gas-phase silylation reaction Zn(C2H5)2 + Si2H6 → Zn(C2H5)(SiH3) + SiH3CH2CH3
functional: PBE0-D3(BJ)//ωB97X-D3(BJ)
remark: not checked against measurements
ΔH of reaction at 298 K: -41.9 kJ/mol

gas-phase addition pathway from OsO4 + NH3 to OsO3(NH2)(OH)
functional: PBE0-D3(BJ)//ωB97X-D3(BJ)
remark: not checked against measurements
ΔH of reaction at 298 K: 70.2 kJ/mol